Calculated properties

Crystal, Space group, Method, Formation energy [eV per atom]
MgCd2InPd6Si2, R3m, r²SCAN, -0.53
MgZnSn2Se3Te, "Cm, No. 8", r²SCAN, -0.62
Fr2RbBiH3F3, Fmm2, HSE06, -1.29
MgZnSe2, "P3m1, No. 156", r²SCAN, -1.14
Ca2CdTeO6, R3, LDA, -2.31
PtAu, "P4/nmm, No. 129", RPA@r²SCAN, 0.02
BaZn2AgGe, "I4mm, No. 107", PET-MAD-S 1.6 (machine-learned potential), -0.35
SrMgCdH6, P312, PET-OMat-S+D3(BJ) (machine-learned potential), -0.17